Calculated properties

Crystal  Space group  Case  Theory  Remark  Calculated band gap [eV]  expt.
intermetallic CrRh2  P63/mmc, No. 194  biaxially strained by +1% in the (11-20) plane  HSE06 hybrid DFT  -  0.0  -
intermetallic PtAg3  P4/mmm, No. 123  -  PBEsol+SOC  -  0.0  -
cesium rubidium lithium selenide CsRbLi2Se2  P4mm, No. 99  in the unit cell of CsRbLi2S2  HSE06 hybrid DFT  -  3.5  -
rock-salt PbS  -  biaxially strained by +1% in the (111) plane  r2SCAN0  -  1.5  unstrained PbS (Fm-3m): band gap 0.4 eV (bulk)
magnesium gallium lead nitride MgGa2PbN4  Pmm2, No. 25  in the unit cell of MgGa2SnN4  HSE06 hybrid DFT  -  1.2  -
manganese iridium boride Mn2IrB2  Cmmm, No. 65  -  DFT (PBEsol)  -  0.0  -
cadmium beryllium zinc sulfide CdBeZn2S4  P3m1, No. 156  +4.5% shear deformation between [1-100] and [0001]  rMGGAC  doubtful: the differences between the cells may be largely numerical noise or rounding  2.9  -
Si2GeSn  R3m, No. 160  -  r2SCAN-L  doubtful: the gap is so narrow that the bands may be crossed or inverted  0.1  -
CdZnSn  P63mc  -  HSE06 hybrid DFT  -  0.0  -
lanthanum yttrium oxide LaYO4  P1, No. 1  biaxially strained by +1.5% in the (010) plane  HSE06 hybrid DFT  -  4.3  -
Ga3AlSbP3  Pm, No. 6  -  DFT-LDA  -  0.3  -
lithium silver gallium sulfide LiAgGa2S4  I-42m, No. 121  biaxially strained by +1.2% in the (001) plane  evGW0@r2SCAN  -  2.9  -
aluminum tantalum oxide AlTaO4  P2/c, No. 13  -  DFT (PBEsol)  -  3.7  -
Au2P2SeS3  Cm, No. 8  -  r2SCAN+D3(BJ)  -  0.3  -
Mg2SiGeP4  I-4  -  DFT (PBEsol)  -  1.3  -
FeGa2Te4  P-42m  -1.2% uniaxial strain along [001]  WC  not the ground state  0.0  -